Co3Li4Ni3O16Sn2 (#8), 119Sn Mössbauer spectrum by DFT (r2SCAN) => mean isomer shift against CaSnO3 or SnO2 0.29 mm/s